Simulation summary

| Compound | Symmetry | System | Functional | Remark | Result |
|---|---|---|---|---|---|
| one Mo atom on a free-standing trigonal-prismatic (1H) MoS₂ monolayer lacking one S atom in the upper face and the S atom directly beneath it | - | - | RPBE on r2SCAN+rVV10 geometries | the same calculation in r2SCAN+rVV10 missed its lab check | −ΔE_ads at the most stable site, relative to the free atom 3.07 eV; ETS (through-sheet penetration, free atom = 0) -0.28 eV; energy of the most strongly bound site measured from the adatom state on the pristine sheet -2.25 eV; energy difference between the penetration transition state and an adatom on the pristine sheet, positive if the transition state is higher 0.54 eV |
| cubic Ir | Fm3̄m, No. 225 | Al-O complex (substitutional Al and off-center substitutional O on two Ir sites), 108-site supercell, 1.79 Å apart, on lattice sites 2.72 Å apart, sharing no host neighbours, O beside 2 Ir | r²SCAN | this method missed its lab check on indium's pairs in Cu and Ag; may include binding to the vacancy beside O | binding energy Eb (positive values indicate an attractive interaction) 0.940 eV |
| single Li adatom on a free-standing pristine GaS monolayer | - | - | HSE06+rVV10 on r2SCAN+rVV10 geometries | the same calculation in r2SCAN+rVV10 missed its lab check | −ΔE_ads at the most stable site, relative to the free atom 1.18 eV; ETS (through-sheet penetration, free atom = 0) -0.03 eV |
| one Au atom on free-standing monolayer h-BN with a single B vacancy, at 4% biaxial tension | - | - | rev-vdW-DF2 on r2SCAN+rVV10 geometries | the same calculation in r2SCAN+rVV10 missed its lab check | −ΔE_ads at the most stable site, relative to the free atom 4.22 eV; ETS (through-sheet penetration, free atom = 0) -3.69 eV; energy of the most strongly bound site measured from the adatom state on the pristine sheet -3.78 eV; energy difference between the penetration transition state and an adatom on the pristine sheet, positive if the transition state is higher -3.25 eV |
| one Ni atom on free-standing monolayer 1H-WSe2 with one Se vacancy in the upper face | - | - | r2SCAN+rVV10 | this method missed its lab check | −ΔE_ads at the most stable site, relative to the free atom 4.34 eV; adsorption energy at the most stable site relative to bulk Ni, negative if more stable than the bulk 0.51 eV; energy of the most strongly bound site measured from the adatom state on the pristine sheet -1.74 eV |
| one Fe atom on free-standing pristine monolayer 1H-MoSe2 | - | - | HSE06+rVV10 on r2SCAN+rVV10 geometries | the same calculation in r2SCAN+rVV10 missed its lab check | −ΔE_ads at the most stable site, relative to the free atom 0.73 eV; ETS (through-sheet penetration, free atom = 0) 0.12 eV |
| isolated Pt atom on substrate-free single-layer h-BN with a 21.8° misorientation tilt boundary of pentagons and heptagons having homonuclear N-N bonds | - | - | HSE06+rVV10 on r2SCAN+rVV10 geometries | the same calculation in r2SCAN+rVV10 missed its lab check | −ΔE_ads at the most stable site, relative to the free atom 1.65 eV; ETS (through-sheet penetration, free atom = 0) 0.68 eV; energy of the most strongly bound site measured from the adatom state on the pristine sheet -0.10 eV; energy difference between the penetration transition state and an adatom on the pristine sheet, positive if the transition state is higher 2.23 eV |
| one Ru atom on a free-standing trigonal-prismatic (1H) MoS₂ monolayer lacking one S atom in the upper face and the S atom directly beneath it | - | - | r2SCAN+rVV10 | this method missed its lab check | −ΔE_ads at the most stable site, relative to the free atom 4.72 eV; ETS (through-sheet penetration, free atom = 0) -1.98 eV; adsorption energy at the most stable site relative to bulk Ru, negative if more stable than the bulk 1.96 eV; formation energy of the pass-through transition state, referenced to bulk Ru 4.69 eV; energy of the most strongly bound site measured from the adatom state on the pristine sheet -1.87 eV; energy difference between the penetration transition state and an adatom on the pristine sheet, positive if the transition state is higher 0.87 eV |
| single cobalt adatom on suspended monolayer MoTe₂ (1H polytype) without defects | - | - | HSE06+rVV10 on r2SCAN+rVV10 geometries | the same calculation in r2SCAN+rVV10 missed its lab check | −ΔE_ads at the most stable site, relative to the free atom 2.48 eV; ETS (through-sheet penetration, free atom = 0) 0.05 eV |
| cubic Cu | Fm3̄m, No. 225 | Al-F complex formed by replacing two Cu atoms with one Al and one F, 108-site supercell, 2.97 Å apart, on lattice sites 2.53 Å apart, sharing no host neighbours | PBEsol on rescaled r2SCAN geometries | the same calculation in r2SCAN missed its lab check on indium's pairs in Cu and Ag | binding energy Eb (positive values indicate an attractive interaction) 0.044 eV |
| one Mo atom on unsupported monolayer h-BN with one missing B atom | - | - | HSE06+rVV10 on r2SCAN+rVV10 geometries | the same calculation in r2SCAN+rVV10 missed its lab check | −ΔE_ads at the most stable site, relative to the free atom 9.55 eV; ETS (through-sheet penetration, free atom = 0) -7.36 eV; energy of the most strongly bound site measured from the adatom state on the pristine sheet -9.32 eV; energy difference between the penetration transition state and an adatom on the pristine sheet, positive if the transition state is higher -7.13 eV |
| one Ni atom on unsupported monolayer h-BN with one missing N atom | - | - | RPBE on r2SCAN+rVV10 geometries | the same calculation in r2SCAN+rVV10 missed its lab check | −ΔE_ads at the most stable site, relative to the free atom 4.20 eV; ETS (through-sheet penetration, free atom = 0) -1.42 eV; energy of the most strongly bound site measured from the adatom state on the pristine sheet -3.78 eV; energy difference between the penetration transition state and an adatom on the pristine sheet, positive if the transition state is higher -0.99 eV |